First-principles data

HSE06+D3(BJ) predicts that a tungsten vacancy close to the a-HfO2/ML-WSe2 interface (3.2 Å into the monolayer WSe2 from interface 2, at a site bonded to 6 Se) (remark: one site in one model; the carrier is trapped on other atoms nearby; not converged with the cell's size; a broken-symmetry spin state; this method missed its lab check) has an optical (-2 → -3) transition level above the monolayer WSe2 VBM of 1.40 eV, a reorganization energy in the final charge state, q = -2 → -3 of 0.31 eV, an optical (-3 → -2) transition level above the monolayer WSe2 VBM of 0.90 eV, a reorganization energy in the final charge state, q = -3 → -2 of 0.19 eV and a mass-weighted displacement ΔQ between charge states -2 and -3 of 3.6 amu^½ Å.